Computed values

- V₂N (P-31m, No. 162), Rh solute, element-rich limits at μi = μi(pure element) or where a vacancy formation energy reaches zero, other compounds neglected: r2SCAN (remark: this method missed its lab check) equilibrium activation energy of diffusion by V vacancies, from its most stable site (V-rich) 4.97 eV, equilibrium activation energy of diffusion by V vacancies, from its most stable site (N-rich) 3.33 eV